First-principles data

According to r²SCAN, an O atom (bonded to 1 In and 2 Zn; 3.43 Å from the defect) at interstitial H (charge +1; as a hydroxyl; nearest metals In at 2.5 Å, Ga at 2.5 Å, Zn at 2.5 Å, In at 2.5 Å and In at 3.0 Å) in amorphous InGaZnO4 (remark: not checked against measurements; a learned potential made the glass; without the cell's charged background, about 0.2 eV higher per unit of positive charge; with the core hole its sign may differ) has an initial-state oxygen 1s core-electron binding energy minus its mean value in the film without defects of -0.52 eV and an initial-state contribution to the O 1s binding energy shift, referenced to the same atom with no defect present of 0.04 eV. According to r²SCAN, an O atom (bonded to 3 Ga; 2.88 Å from the defect) at interstitial H (charge +1; as a hydroxyl; nearest metals Ga at 2.3 Å, Ga at 2.4 Å, Ga at 2.4 Å, Ga at 2.8 Å and Ga at 3.0 Å) in amorphous Ga$_{2}$O$_{3}$ (remark: not checked against measurements; a learned potential made the glass; without the cell's charged background, about 0.2 eV higher per unit of positive charge; with the core hole its sign may differ) has an initial-state oxygen 1s core-electron binding energy minus its mean value in the film without defects of 0.01 eV and an initial-state contribution to the O 1s binding energy shift, referenced to the same atom with no defect present of 0.12 eV. At the r²SCAN level, an O atom (bonded to 2 In, 1 Ga and 1 Zn; 2.69 Å from the defect) at interstitial H (charge +1; as a hydroxyl; nearest metals Ga at 2.4 Å, In at 2.6 Å, In at 2.9 Å, In at 2.9 Å and In at 3.1 Å) in a-InGaZnO (In:Ga:Zn = 3:2:1) (remark: not checked against measurements; a learned potential made the glass; includes a lasting rearrangement of the glass; without the cell's charged background, about 0.2 eV higher per unit of positive charge; with the core hole its sign may differ) shows an initial-state oxygen 1s core-electron binding energy minus its mean value in the film without defects of 0.55 eV and an initial-state contribution to the O 1s binding energy shift, referenced to the same atom with no defect present of 0.07 eV. At the r²SCAN level, an O atom (bonded to 1 In, 1 Ga and 1 Zn; 2.21 Å from the defect) at an O vacancy holding one H (charge +1; as H on metal; the missing O was bonded to 2 Ga and 1 Zn; nearest metals Ga at 1.8 Å, Zn at 2.1 Å, Ga at 2.3 Å, Zn at 2.9 Å and In at 3.2 Å) in amorphous In-Ga-Zn oxide (In:Ga:Zn = 2:1:2) (remark: not checked against measurements; a learned potential made the glass; without the cell's charged background, about 0.2 eV higher per unit of positive charge; with the core hole its sign may differ) shows an initial-state oxygen 1s core-electron binding energy minus its mean value in the film without defects of -0.11 eV and an initial-state contribution to the O 1s binding energy shift, referenced to the same atom with no defect present of -0.07 eV. At the r²SCAN level, an O atom (bonded to 2 In and 2 Zn; 2.95 Å from the defect) at interstitial H (charge -1; as a hydroxyl; nearest metals Zn at 2.4 Å, In at 2.4 Å, In at 2.8 Å, Zn at 3.0 Å and In at 3.0 Å) in amorphous In-Zn oxide (In:Zn = 1:2) (remark: not checked against measurements; a learned potential made the glass; it may ionize in a larger cell; metals trap two of the electrons, and in HSE06 such forms are almost never as stable as charge +1; without the cell's charged background, about 0.2 eV higher per unit of positive charge; with the core hole its sign may differ) shows an initial-state oxygen 1s core-electron binding energy minus its mean value in the film without defects of -0.01 eV and an initial-state contribution to the O 1s binding energy shift, referenced to the same atom with no defect present of -0.15 eV. According to r²SCAN, an O atom (bonded to 2 Ga and 1 Zn; 3.89 Å from the defect) at interstitial H (charge -1; as H on metal; nearest metals Zn at 1.7 Å, In at 1.8 Å, In at 2.7 Å, Zn at 3.3 Å and In at 3.4 Å) in a-InGaZnO (In:Ga:Zn = 1:3:6) (remark: not checked against measurements; a learned potential made the glass; usually not the lowest form at this charge; without the cell's charged background, about 0.2 eV higher per unit of positive charge; with the core hole its sign may differ) has an initial-state oxygen 1s core-electron binding energy minus its mean value in the film without defects of 0.01 eV and an initial-state contribution to the O 1s binding energy shift, referenced to the same atom with no defect present of 0.08 eV. According to r²SCAN, an O atom (neighbours Ga at 1.88 Å (which has 4 O), Ga at 1.92 Å (5 O), Ga at 1.93 Å (4 O), Zn at 2.30 Å (5 O); 2.41 Å from the defect) at interstitial H (charge -1; as H on metal; nearest metals Ga at 1.7 Å, Zn at 1.7 Å, Ga at 2.5 Å, Zn at 2.7 Å and Ga at 3.0 Å) in amorphous In-Ga-Zn oxide (In:Ga:Zn = 1:2:1) (remark: not checked against measurements; a learned potential made the glass; usually not the lowest form at this charge; includes a lasting rearrangement of the glass; without the cell's charged background, about 0.2 eV higher per unit of positive charge; with the core hole its sign may differ) has an initial-state oxygen 1s core-electron binding energy minus its mean value in the film without defects of 0.24 eV and an initial-state contribution to the O 1s binding energy shift, referenced to the same atom with no defect present of 0.54 eV. According to r²SCAN, an O atom (bonded to 3 In and 1 Ga; 3.53 Å from the defect) at an O vacancy (charge 0; the missing O was bonded to 3 In and 1 Ga; nearest metals Ga at 1.6 Å, In at 1.9 Å, In at 2.4 Å, In at 2.5 Å and In at 3.7 Å) in amorphous In-Ga oxide (In:Ga = 3:1) (remark: not checked against measurements; a learned potential made the glass; with the core hole its sign may differ) has an initial-state oxygen 1s core-electron binding energy minus its mean value in the film without defects of 0.72 eV and an initial-state contribution to the O 1s binding energy shift, referenced to the same atom with no defect present of 0.08 eV. At the r²SCAN level, an O atom (bonded to 2 Ga and 2 Zn; 3.03 Å from the defect) at an O vacancy (charge 0; the missing O was bonded to 2 Ga and 1 Zn; nearest metals Ga at 1.5 Å, Ga at 1.6 Å, Zn at 2.0 Å, Zn at 2.7 Å and Zn at 3.6 Å) in amorphous GaZnO_x (Ga/Zn = 1/2) (remark: not checked against measurements; a learned potential made the glass; with the core hole its sign may differ) shows an initial-state oxygen 1s core-electron binding energy minus its mean value in the film without defects of -0.07 eV and an initial-state contribution to the O 1s binding energy shift, referenced to the same atom with no defect present of -0.08 eV. At the r²SCAN level, an O atom (bonded to 3 In and 1 Zn; 2.71 Å from the defect) at interstitial H (charge -1; as H on metal; nearest metals Zn at 1.6 Å, Zn at 1.7 Å, In at 2.7 Å, Zn at 2.7 Å and In at 2.8 Å) in amorphous InZnO_x (In/Zn = 1/3) (remark: not checked against measurements; a learned potential made the glass; usually not the lowest form at this charge; without the cell's charged background, about 0.2 eV higher per unit of positive charge; with the core hole its sign may differ) shows an initial-state oxygen 1s core-electron binding energy minus its mean value in the film without defects of 0.13 eV and an initial-state contribution to the O 1s binding energy shift, referenced to the same atom with no defect present of 0.11 eV. At the r²SCAN level, an O atom (bonded to 1 In and 3 Zn; 3.12 Å from the defect) (the higher in shift of 2 such) at an O vacancy (charge 0; the missing O was bonded to 3 In; nearest metals In at 1.8 Å, In at 1.9 Å, In at 2.3 Å, Zn at 3.1 Å and Zn at 3.2 Å) in amorphous InZnO_x (In/Zn = 1/5) (remark: not checked against measurements; a learned potential made the glass; with the core hole its sign may differ) shows an initial-state oxygen 1s core-electron binding energy minus its mean value in the film without defects of 0.13 eV and an initial-state contribution to the O 1s binding energy shift, referenced to the same atom with no defect present of -0.02 eV. According to r²SCAN, an O atom (bonded to 1 Ga and 2 Zn; 1.74 Å from the defect) at interstitial H (charge -1; as a hydroxyl; nearest metals Ga at 2.3 Å, Ga at 2.4 Å, Zn at 2.6 Å, Zn at 2.6 Å and Zn at 2.6 Å) in a-InGaZnO (In:Ga:Zn = 2:1:1) (remark: not checked against measurements; a learned potential made the glass; it may ionize in a larger cell; metals trap two of the electrons, and in HSE06 such forms are almost never as stable as charge +1; without the cell's charged background, about 0.2 eV higher per unit of positive charge; with the core hole its sign may differ) has an initial-state oxygen 1s core-electron binding energy minus its mean value in the film without defects of 0.24 eV and an initial-state contribution to the O 1s binding energy shift, referenced to the same atom with no defect present of 0.19 eV. According to r²SCAN, an O vacancy holding one H (charge -1; with two electrons trapped on metals) in amorphous In-Ga oxide (In:Ga = 1:1) (remark: not checked against measurements; a learned potential made the glass; without the cell's charged background, about 0.2 eV higher per unit of positive charge; with the core hole its sign may differ; some sites may ionize in a larger cell; most sites are probably less stable than at charge +1) has an initial-state O 1s core-level shift (CLS) in binding energy versus the same atoms in the pristine host, averaged first over O within a 4 Å radius of the defect and then over 10 defect sites of -0.06 eV, an initial-state ΔE$_{B}$(O 1s) (mean for the defect's O neighbors within 4 Å, referenced to the same atoms in the defect-free cell, lowest of 10 sites) of -0.16 eV and an initial-state chemical shift of the O 1s binding energy (average for neighbouring O atoms up to 4 Å from the defect, relative to their own defect-free values, upper end of the range over 10 sites) of 0.04 eV. At the r²SCAN level, an O atom (bonded to 1 Ga and 2 Zn; to 1 Ga and 3 Zn without the defect; 3.17 Å from the defect) at interstitial H (charge +1; as a hydroxyl; nearest metals Zn at 2.6 Å, Zn at 2.7 Å, Zn at 2.8 Å, Zn at 3.0 Å and Zn at 3.0 Å) in amorphous GaZnO_x (Ga/Zn = 1/5) (remark: not checked against measurements; a learned potential made the glass; includes a lasting rearrangement of the glass; without the cell's charged background, about 0.2 eV higher per unit of positive charge; with the core hole its sign may differ) shows an initial-state oxygen 1s core-electron binding energy minus its mean value in the film without defects of -0.44 eV and an initial-state contribution to the O 1s binding energy shift, referenced to the same atom with no defect present of -0.79 eV. According to r²SCAN, an O atom (bonded to 1 In, 1 Ga and 1 Zn; 2.55 Å from the defect) at an O vacancy (charge +2; the missing O was bonded to 1 In, 1 Ga and 1 Zn; nearest metals Zn at 2.0 Å, Ga at 2.5 Å, In at 2.5 Å, Zn at 3.2 Å and Ga at 3.6 Å) in a-InGaZnO (In:Ga:Zn = 4:2:3) (remark: not checked against measurements; a learned potential made the glass; without the cell's charged background, about 0.2 eV higher per unit of positive charge; with the core hole its sign may differ) has an initial-state oxygen 1s core-electron binding energy minus its mean value in the film without defects of 0.16 eV and an initial-state contribution to the O 1s binding energy shift, referenced to the same atom with no defect present of 0.40 eV. At the r²SCAN level, an O atom (bonded to 1 In and 3 Zn; 3.34 Å from the defect) at an O vacancy holding one H (charge -1; as H on metal; the missing O was bonded to 4 Zn; nearest metals Zn at 1.5 Å, Zn at 1.7 Å, In at 2.1 Å, Zn at 2.7 Å and Zn at 3.3 Å) in amorphous In-Ga-Zn oxide (In:Ga:Zn = 1:1:4) (remark: not checked against measurements; a learned potential made the glass; it may ionize in a larger cell; metals trap two of the electrons, and in HSE06 such forms are almost never as stable as charge +1; without the cell's charged background, about 0.2 eV higher per unit of positive charge; with the core hole its sign may differ) shows an initial-state oxygen 1s core-electron binding energy minus its mean value in the film without defects of -0.27 eV and an initial-state contribution to the O 1s binding energy shift, referenced to the same atom with no defect present of -0.06 eV.